First-principles data

## KLiMg3O4 [Cm]
DFT-PBEsol results
hole effective mass mh* harmonically averaged over directions: 3.173 m_e

## potassium oxopentachloromolybdate(V) (K2MoOCl5) [I4mm]
DFT-PBEsol results
hole effective mass mh* harmonically averaged over directions: 1.974 m_e
largest local magnetic moment (spin contribution): 0.810 μ_B

## Rb3AuGe4 [Pmmn], on the lattice of Cs3AuGe4
DFT (LDA) results
remark: doubtful
hole effective mass mh* harmonically averaged over directions: 0.363 m_e

## BaBiCuTe3 [Cmcm]
DFT (r2SCAN) results
remark: doubtful
hole effective mass mh* harmonically averaged over directions: 0.742 m_e

## SbNO [I212121]
DFT-PBEsol results
hole effective mass mh* harmonically averaged over directions: 2.809 m_e

## InAl3O6 [C2/m]
DFT-PBEsol results
remark: doubtful
hole effective mass mh* harmonically averaged over directions: 1.360 m_e

## Y3ScGa4O12 [Pm]
rev-vdW-DF2 results
hole effective mass mh* harmonically averaged over directions: 1.243 m_e

## CuSn3Zn2O6 [Cmm2]
r2SCAN+D3(BJ) results
remark: doubtful: the gap is so narrow that the bands may be inverted
hole effective mass mh* harmonically averaged over directions: 0.682 m_e

## Cd2GeSiN4 [I-42m], +1.5% biaxial strain in the (001) plane
DFT-PBEsol results
hole effective mass mh* harmonically averaged over directions: 1.466 m_e
strain energy: 3.912 meV per atom
mean biaxial stress (tension positive): 3.623 GPa

## MgCu2HfTe4 [I-42m]
WC results
remark: doubtful
hole effective mass mh* harmonically averaged over directions: 0.926 m_e

## 8H-zinc sulfide
DFT (LDA) results
hole effective mass mh* harmonically averaged over directions: 0.380 m_e
measured: ZnS (phase not stated): hole mass 0.59 m_e

## ZrP2O6H2 [P-3m1], -0.8% biaxial strain in the (0001) plane
r2SCAN+D3(BJ) results
hole effective mass mh* harmonically averaged over directions: 1.829 m_e
strain energy: 1.264 meV per atom
mean biaxial stress (tension positive): -1.797 GPa

## Cs3Ag2I [P4/mmm]
DFT (r2SCAN) results
hole effective mass mh* harmonically averaged over directions: 0.220 m_e
Voigt–Reuss–Hill shear modulus: 6.33 GPa
E_Hill: 15.60 GPa
C11: 18.12 GPa
C12: 5.81 GPa

## In2AlPAs2 [P3m1], at 6 GPa
MS1 results
hole effective mass mh* harmonically averaged over directions: 0.193 m_e

## K2YAsO4 [P2/m]
DFT-PBEsol results
hole effective mass mh* harmonically averaged over directions: 0.861 m_e
median of the optical transition energies: 6.119 eV

## SnCl3Br [Pmn21]
DFT (r2SCAN) results
hole effective mass mh* harmonically averaged over directions: 2.615 m_e